According to PET-OMat-S (machine-learned potential), the scandium zirconium selenide Sc2ZrSe4 (space group Cmmm) has a volume per atom of 22.7 Å³ per atom.
According to optB86b-vdW, BeCN2 (space group I-4m2) ((001)-plane biaxial strain: +1.5%) has a volume per atom of 9.7 Å³ per atom.
According to optB86b-vdW, HfGaZn (space group Imma) has a volume per atom of 16.3 Å³ per atom.
At the PET-MAD-S 1.6 (machine-learned potential) level, AlGa3BAs5 (space group R3m) shows a volume per atom of 20.9 Å³ per atom.
At the DFT-r2SCAN level, the titanium chromium nitride TiCrN2 (space group P4/mmm) shows a volume per atom of 9.2 Å³ per atom.
At the r2SCAN+D3(BJ)-ATM level, Ba3SrAsBiO (space group Imm2) shows a volume per atom of 33.6 Å³ per atom.
At the BEEF-vdW level, the Ag-Ti-Rh compound Ag3TiRh4 (space group P4/mmm) shows a volume per atom of 15.9 Å³ per atom.
According to DFT-PBEsol, the Sc-Ir-Ga compound ScIrGa (space group P-6m2) has a volume per atom of 16.4 Å³ per atom.
At the DFT-r2SCAN level, the Au-Cu-Ga compound AuCuGa (space group P3m1) shows a volume per atom of 15.1 Å³ per atom.
At the r2SCAN+rVV10 level, the Mn-Ir-In compound Mn2IrIn (space group F-43m) (remark: not the ground state) shows a volume per atom of 15.7 Å³ per atom.
At the vdW-DF3-opt1 level, the yttrium ruthenium gallium boride YRu2Ga2B (space group P4/mmm) shows a volume per atom of 15.4 Å³ per atom.
According to TPSS, the Pd-In compound Pd3In (space group Pm-3m) (under uniaxial strain of +2% in the [001] direction) has a volume per atom of 16.0 Å³ per atom.
At the DFT-r2SCAN level, the Sr-Mg-Ag compound Sr2MgAg (space group R3m) shows a volume per atom of 38.9 Å³ per atom.
According to DFT-HSE06, the magnesium copper phosphide MgCu4P2 (space group P4_2/mnm) ((001)-plane biaxial strain: -1.6%) has a volume per atom of 13.7 Å³ per atom.
At the DFT-HSE06 level, the niobium palladium sulfide NbPdS2 (space group R-3m) shows a volume per atom of 17.7 Å³ per atom.
At the DFT (LDA) level, the Pd-Au-Cu-Sn compound Pd4AuCuSn2 (space group Amm2) shows a volume per atom of 15.5 Å³ per atom.
According to EAM (force field), W5Al (space group Cmmm) has a volume per atom of 16.3 Å³ per atom.
At the DFT-r2SCAN level, the strontium scandium oxide Sr3Sc2O6 (space group I4/mmm) ((001)-plane biaxial strain: -2.4%) shows a volume per atom of 14.6 Å³ per atom.
At the BEEF-vdW level, the Ag-Cu-Au compound AgCuAu2 (space group Pmm2) shows a volume per atom of 17.2 Å³ per atom.
According to DFT (LDA), ordered GeS0.2Se0.4Te0.4 (space group Cm) (remark: doubtful: it relaxed to a cell whose proportions differ from the given one's by over 8%) has a volume per atom of 22.7 Å³ per atom.
According to DFT-PBEsol, the Fe-Rh-Al compound FeRhAl2 (space group P4/mmm) has a volume per atom of 12.3 Å³ per atom.
According to DFT-PBEsol, Al2GeSe (space group I-42d) has a volume per atom of 23.6 Å³ per atom.
At the HSE12 level, Ag3SbO4 (space group P-43n) (+1% uniaxial strain along [110]) shows a volume per atom of 15.8 Å³ per atom.
According to PET-OMat-S (machine-learned potential), the Zr-Ag-Ga compound ZrAgGa5 (space group P4/mmm) has a volume per atom of 18.7 Å³ per atom.